Simulation summary

crystal & space group & system & experimental value & method & remark & result \\
\hline
silicon(IV) oxide (SiO$_2$) & P1 & Au$_{\mathrm{Si}}$ (site 2 of 4), 1 in 8 & undoped SiO2 (phase not stated): band gap = 9.0 eV (300 K) & DFT-HSE06 & - & calculated largest energy gap near the Fermi level 2.793 eV; calculated energy separation between the highest filled and lowest empty states 2.393 eV; total spin moment per cell 1 μB; maximum site-projected spin moment 0.578 μB \\
MgSi$_2$O$_5$ & Cmcm & (001) surface plane, 19.2 Å film & - & r2SCAN+D3(BJ)-ATM & - & ionization potential (IP) 7.60 eV \\
Li$_{17}$CoO$_{18}$ & C2 & middle pair & - & DFT-HSE06 & - & minimum Co–Co separation 2.968 Å \\
In5AlN5As & P1 & neutral O interstitial, 24-atom cell, from the pure elements & - & r2SCAN+D3(BJ) & doubtful: it includes the strain energy of another functional's geometry & formation enthalpy -0.69 eV \\
kyanite (Al2SiO5) & P-1 & Au substituting for Al (site 4 of 4), 1 in 8 & - & DFT-PBEsol & doubtful: the moment doesn't fit the electron count, so bands are partly filled on this k-mesh & total spin moment per cell 1.5 μB; maximum site-projected spin moment 0.683 μB \\
La2PdCu3Al4 & P-4m2 & - & - & DFT-r2SCAN & - & unit-cell parameter a 4.312 Å; lattice parameter c 10.19 Å \\
FeCo14Ge & P4/mmm & - & - & DFT-HSE06 & - & maximum site-projected spin moment 3.302 μB \\
BaY$_3$Ru & P6$_3$/mmc & (10-10) surface plane, 20.2 Å film & - & DFT-r2SCAN & - & average nearest-neighbour interatomic distance 2.946 Å; film thickness t from the outermost nuclear positions 19.08 Å; shortest nearest-neighbor distance 2.646 Å \\